Calculations on the 180° domain wall parallel to (10-10) in GaN (wurtzite, P6_3mc) (IDB* (zigzag) inversion domain wall, biaxial strain +5% normal to the polar axis) with HSE06 on r2SCAN+rVV10 geometries (remark: not checked against measurements; small changes of the gap are unreliable) yield a computed VBM–CBM gap (of a single domain, on the supercell's k-mesh) of 2.5 eV, a computed VBM–CBM gap (with the walls, on the supercell's k-mesh) of 2.5 eV, a valence-band offset relative to a single domain of 0.03 eV and a ΔE_CBM (vs. single domain) of -0.01 eV.

Calculations on rutile TiO2 ((100) film clamped to the lattice of MoO2, space group C2) with DD-PBE0 on r2SCAN+rVV10 geometries (remark: not checked against measurements) yield a computed VBM–CBM gap of 3.3 eV.

Calculations on Al-doped tetragonal (P42/nmc) HfO2 with Al on 18.8% of cation sites and compensating vacancies on 4.69% of O sites (fully relaxed, single Hf26Al6O61 SQS) with r2SCAN+rVV10 (remark: not checked against measurements; the tetragonal cell is distorted, and is tetragonal only on average) yield a computed VBM–CBM gap (counting any defect levels) of 4.5 eV.

Calculations on the 8-formula-unit SrTiO3 perovskite supercell with 4 Ba substituted for Sr (one quasi-random cell, (001) film at +1% biaxial strain, space group Ama2) with HSE06 on r2SCAN+rVV10 geometries (remark: not checked against measurements; for one orientation of the dopants) yield a computed VBM–CBM gap of 3.6 eV.

With HSE06, we obtain for t-ZrO2 (space group P42/nmc) co-doped with 3.12% Gd and 3.12% Sc on cation sites plus 1.56% compensating V_O per O site (fully relaxed, single Zr30GdScO63 SQS) (remark: not checked against measurements; 4f levels left out) a computed VBM–CBM gap (counting any defect levels) of 5.6 eV.

Calculations on anatase TiO2 with 2 Y for Ti and 2 Cl for O in 8 formula units (lowest arrangement found, stress-free, space group P-1) with r2SCAN+rVV10 (remark: not checked against measurements; functionals give different forms of the anatase cell) yield a computed VBM–CBM gap of 3.0 eV.

With HSE06 on r2SCAN+rVV10 geometries, we obtain for polar orthorhombic (Pca21) HfO2 with In on 3.12% of the cation sites and Ta on 3.12% of the cation sites (stress-free, one quasi-random Hf30InTaO64 cell, uniform polarization reversal through the tetragonal structure) a computed VBM–CBM gap (at the transition state) of 5.6 eV.

With PBEsol, we obtain for non-polar Pbcn-phase Hf0.5Zr0.5O2:Sn (6.25% cation-site substitution) with uncompensated vacancies on 3.12% of the O sites (fully relaxed, single Hf15Zr15Sn2O62 SQS) (remark: not checked against measurements) a computed VBM–CBM gap (counting any defect levels) of 1.7 eV.

With PBEsol, we obtain for tetragonal (P42/nmc) Hf0.5Zr0.5O2 with Mg on 3.12% of the cation sites and compensating vacancies on 1.56% of the O sites (clamped to the polar phase's (001) plane at -2% biaxial strain, in its own lowest orientation, one quasi-random Zr16Hf15MgO63 cell) (remark: not checked against measurements) a computed VBM–CBM gap (counting any defect levels) of 4.1 eV.

Calculations on wurtzite AlN with Hf on 8.33% of the cation sites and C on 8.33% of the anion sites (stress-free, one quasi-random Al44Hf4C4N44 cell, uniform polarization reversal through the layered hexagonal structure) with HSE06 on r2SCAN+rVV10 geometries yield a computed VBM–CBM gap (at the transition state) of 3.5 eV.

With HSE06 on r2SCAN+rVV10 geometries, we obtain for h-BN-like GaN with 33.3% Er substitution on the cation sublattice, layers constrained to be planar (fully relaxed, single Ga32Er16N48 SQS) (remark: this method missed its lab check; 4f levels left out) a computed VBM–CBM gap (counting any defect levels) of 2.2 eV.

Calculations on Mg/Hf co-substituted Al0.67Sc0.33N in the layered hexagonal phase, kept flat, with cation-site fractions of 2.08% and 2.08%, respectively (fully relaxed, single Al30Sc16HfMgN48 SQS) with PBEsol (remark: the same calculation in HSE06 missed its lab check) yield a computed VBM–CBM gap (counting any defect levels) of 1.6 eV.

Calculations on orthorhombic Pca2₁ HfO2 (+1% biaxial strain relative to the polar phase's (101) plane, lowest-energy orientation for this phase) with HSE06 on r2SCAN+rVV10 geometries (remark: not checked against measurements) yield a computed VBM–CBM gap of 6.1 eV.

With rev-vdW-DF2, we obtain for a 5-layer stack of BN in Ab Ca Bc Cb Ba stacking (anion positions in capital letters, lowest atomic plane first) (remark: not checked against measurements) a computed VBM–CBM gap of 4.2 eV.

With LDA, we obtain for wurtzite AlN doped with 16.7% Y on the cation sites ((0001) growth plane, -1% biaxial strain, disorder represented by a single quasi-random Al40Y8N48 supercell) (remark: the same calculation in HSE06 missed its lab check) a computed VBM–CBM gap (counting any defect levels) of 3.5 eV.